Formula  Symmetry  System  Functional  Remark  Result
Zn-Ti co-doped wurtzite AlN with 16.7% Zn and 16.7% Ti on the cation sites  -  (0001) film, in-plane biaxial strain -1%, a single quasi-random Al32Zn8Ti8N48 configuration, best (lowest) unconstrained path found for reversing P in 48 f.u.  DFT-LDA  not checked against measurements  switching barrier 86.7 meV per formula unit
TiN(111) with a mixed O/OH termination (O:OH = 2:1) filling all sites of the next N layer  -  surface O atom (bonded to 3 Ti, and to Hf of the adsorbate; 0.2 Å above the adsorbate-free surface's top heavy atom) beside reacted Hf(NMe2)4 (turned into C8H27HfN4 (with H3 from the slab, on O)), surface coverage 0.62 nm⁻²  PBEsol ΔSCF on r2SCAN+rVV10 geometries  its lab check passed, but had no case like this; an idealized termination; other products may be lower; the hole is probably overscreened in this small cell  core-level O 1s binding energy (from the Fermi level, calibrated to one measured line) 531.42 eV
InAl7N8  Cm  Mn interstitial, alloy with an ordered atomic arrangement  r2SCAN meta-GGA  this charge state isn't settled  Bader charge of the Mn atom (defect charge +3) 1.38 e
hydroxylated m-HfO2(-111) (2.3 terminal OH nm⁻², 2.3 bridging OH nm⁻²)  -  reaction O-H* + VO(OiPr)3 → O-VO(OiPr)2* + iPrOH (first ligand exchange), 1.31 nm² supercell  r2SCAN+rVV10  -  Bader charge of the reacting V atom at the transition state 2.29 e
SiMe3(NMe2) adsorbed on bare rutile GeO2(110)  -  adsorbed without dissociation, 0.93/nm²  r2SCAN+rVV10  at best metastable, as a reacted form is lower in r2SCAN+rVV10  deformation energy of the surface 1.36 eV; deformation energy of the adsorbate 0.63 eV; interaction energy of the deformed adsorbate and surface -3.29 eV; nonlocal dispersion term of the adsorption energy -0.68 eV
β-Si3N4  -  Al-Ti pair (Al_Si–Ti_Si), charge 0, spin 1/2, about C1 symmetry, nucleus: Ti with 4 N at 1.83 to 1.89 Å, part of the defect, 4.48 Å from the atom with the most spin  PBEsol on HSE06 geometries  not checked against measurements  quadrupole coupling eQVzz/h of ⁴⁷Ti -21.9 MHz
clean Pd(111) surface  -  surface Pd atom (bonded to 9 Pd, and to As of the adsorbate; level with the adsorbate-free surface's top heavy atom; one of 2 alike) beside reacted AsH3 (split into As (on Pd) and 3 × H (on Pd)), surface coverage 0.95 nm⁻²  r2SCAN ΔSCF on r2SCAN+rVV10 geometries  its lab check passed, but had no case like this; other products may be lower  core-level Pd 3d5/2 binding energy (from the Fermi level, calibrated to one measured line) 335.83 eV; core-level Pd 3d5/2 binding-energy shift (relative to the substrate's own line) 0.74 eV; initial-state part of the Pd 3d5/2 shift (relative to the substrate's own line) 0.34 eV; final-state (screening) part of the Pd 3d5/2 shift (relative to the substrate's own line) 0.40 eV
the aqueous equilibrium [V(H2O)6]³⁺ + C2H3O2⁻ ⇌ [V(C2H4O2)(OH)(H2O)4]²⁺ + H2O  -  ligand, in any protonation state: acetate  ωB97M-V/SMD//B3LYP-D4 with no outer waters  this method missed its lab check; the method's mean absolute error on like measurements is 9.3 log units  log10 of the binding constant at 25 °C 14.9; standard Gibbs energy of reaction at 25 °C -85.3 kJ/mol